First-principles data

Formula  Space group  Functional  Remark  Formation energy [eV per atom]
ZnCd2Al3Bi3Se3  Cm, #8  PBEsol  doubtful: two programs disagree under PBEsol  -0.25